band alignment in G0W0 (on r2SCAN's bands) run on cubic perovskite BaSnO3, (100)-oriented surface, against: InP (remark: from the mean of two faces 2.0 eV apart) finished: G0W0 conduction band offset relative to InP = 1.34 eV, hole barrier height Φ_h from InP (G0W0) = 0.25 eV, limiting energy barrier from InP calculated with one-shot GW = 0.25 eV